First-principles data

## Mg4ScRh5 (P4/mmm), Ca substituting for Mg (next to 5 Mg, 8 Rh and 1 Sc), 1 in 16
DFT-HSE06 results
average DOS within approximately ±0.4 eV of the Fermi level: 0.342 states/eV per atom

## CaCuO2 (P4/mmm), Sn substituting for Cu, 25% Sn
DFT-r2SCAN results
average DOS within approximately ±0.4 eV of the Fermi level: 0.212 states/eV per atom

## La2Pd3Zn4Al (P-4m2), neutral He interstitial, 30-atom cell
BEEF-vdW results
average DOS within approximately ±0.4 eV of the Fermi level: 0.529 states/eV per atom

## Sc2Te (I4/mmm)
BEEF-vdW results
average DOS within approximately ±0.4 eV of the Fermi level: 0.958 states/eV per atom

## Nb2WSi3C6 (P3m1), tin substituting for carbon (Sn_{C}) (site 1 of 6), 1-in-24 replacement
DFT-r2SCAN results
average DOS within approximately ±0.4 eV of the Fermi level: 0.290 states/eV per atom

## FePtPdCu (I-4m2), cobalt substituting for palladium (Co_{Pd}), 1-in-8 replacement
DFT-r2SCAN results
average DOS within approximately ±0.4 eV of the Fermi level: 0.414 states/eV per atom
spin polarization P close to the Fermi level: -41.31 %
total magnetization of the cell: 33.08 μB
largest on-site spin moment: 3.449 μB

## Zr3FeAl3Si2 (P31m), neutral iron-on-silicon antisite defect (Fe_{Si}), 27-atom simulation cell
DFT-HSE06 results
average DOS within approximately ±0.4 eV of the Fermi level: 0.307 states/eV per atom

## Ir2RhPt12 (I4/m)
rSCAN results
average DOS within approximately ±0.4 eV of the Fermi level: 1.433 states/eV per atom

## Zr5NbC5 (C2/m)
DFT-PBEsol results
average DOS within approximately ±0.4 eV of the Fermi level: 0.333 states/eV per atom
Voigt–Reuss–Hill shear modulus: 148.0 GPa
VRH Young's modulus: 362.2 GPa
isotropic Poisson ratio (VRH): 0.224
isotropic aggregate V_P: 7.805 km/s
v_t (polycrystal): 4.656 km/s

## Fe9PtNi2 (P4/mmm), neutral Fe vacancy (next to 4 Fe and 4 Ni), 24-atom cell
vdW-DF2 results
average DOS within approximately ±0.4 eV of the Fermi level: 1.169 states/eV per atom
spin polarization P close to the Fermi level: -28.55 %
total magnetization of the cell: 45.63 μB
largest on-site spin moment: 2.605 μB

## Hf3Co4Ge2Si2 (C2/m), scandium substituting for hafnium (Sc_{Hf}) (6-fold site), 1-in-9 replacement
DFT-r2SCAN results
average DOS within approximately ±0.4 eV of the Fermi level: 0.602 states/eV per atom

## Ag3Al5 (P1), neutral aluminum vacancy (V_{Al}) (site 5 of 5), 32-atom simulation cell
r²SCAN-L results
average DOS within approximately ±0.4 eV of the Fermi level: 0.336 states/eV per atom

## ordered Rb2K0.5Na0.5As (P-6m2)
DFT (LDA) results
average DOS within approximately ±0.4 eV of the Fermi level: 0.619 states/eV per atom

## Sc3ZrSb2 (P-4m2), neutral zirconium-on-scandium antisite defect (Zr_{Sc}) (5-fold site), 24-atom simulation cell
vdW-DF3-opt2 results
average DOS within approximately ±0.4 eV of the Fermi level: 0.884 states/eV per atom

## ordered W0.75Mo0.25Ge0.25Si1.75 (Imm2), neutral tungsten-on-silicon antisite defect (W_{Si}) (site 1 of 5), 36-atom simulation cell
DFT-HSE06 results
average DOS within approximately ±0.4 eV of the Fermi level: 0.228 states/eV per atom

## YSi3 (I4/mmm), titanium substituting for yttrium (Ti_{Y}) (17-fold site), 1-in-8 replacement
HSEsol results
average DOS within approximately ±0.4 eV of the Fermi level: 0.330 states/eV per atom

## CoPt (R3m), Ni substituting for Co (site 3 of 4), 25% Ni
DFT-PBEsol results
average DOS within approximately ±0.4 eV of the Fermi level: 1.191 states/eV per atom
spin polarization P close to the Fermi level: -49.86 %
total magnetization of the cell: 7.154 μB
largest on-site spin moment: 1.929 μB

## Ca2Pt3NiSi4 (P-4m2), neutral silicon vacancy (V_{Si}) (site 2 of 3), 30-atom simulation cell
r²SCAN+SOC results
average DOS within approximately ±0.4 eV of the Fermi level: 0.501 states/eV per atom

## Au4InSb (P2/c), cadmium substituting for gold (Cd_{Au}) (site 1 of 2), 1-in-16 replacement
DFT-HSE06 results
average DOS within approximately ±0.4 eV of the Fermi level: 0.294 states/eV per atom

## TaCrN (P31m), oxygen substituting for nitrogen (O_{N}) (site 2 of 2), 1-in-9 replacement
BEEF-vdW results
average DOS within approximately ±0.4 eV of the Fermi level: 0.802 states/eV per atom

## MnFeGe (P31m)
DFT-PBEsol results
average DOS within approximately ±0.4 eV of the Fermi level: 0.825 states/eV per atom
spin polarization P close to the Fermi level: -10.27 %
largest on-site spin moment: 2.923 μB

## Ti4Ir3 (P-1)
r²SCAN+SOC results
average DOS within approximately ±0.4 eV of the Fermi level: 0.748 states/eV per atom

## Mg2Y (I4_1/amd), zirconium substituting for yttrium (Zr_{Y}), 1-in-8 replacement
vdW-DF2 results
average DOS within approximately ±0.4 eV of the Fermi level: 1.006 states/eV per atom

## pyrite iridium oxide, bromine substituting for oxygen (Br_{O}), 1-in-16 replacement
DFT (LDA) results
average DOS within approximately ±0.4 eV of the Fermi level: 0.629 states/eV per atom